First-principles data

## monoclinic La3Sc2AlO9 [C2/c]
derived from the RPA on formation and cohesion (on r2SCAN's orbitals) results
formation energy per O atom by the RPA: -6.20 eV

## orthorhombic Li5AsO [Pnma]
r2SCAN+rVV10 results
volume: 12 Å³ per atom